{"formula": "CdSiAs2", "sg": "P-4m2, tetragonal", "case": "(100) facet, outermost layer SiAs, subsurface CdAs", "xc": "r²SCAN", "workfunction [eV]": 4.64}